[DFT (r2SCAN)] InSnO3 (P-31m), biaxial ε∥ = -0.8%, (0001) plane: strain normal to the (0001) plane = 0.801 %
[DFT (r2SCAN)] Ta3MoN2 (P3m1), biaxial ε∥ = -1.5%, (0001) plane: strain normal to the (0001) plane = 2.045 %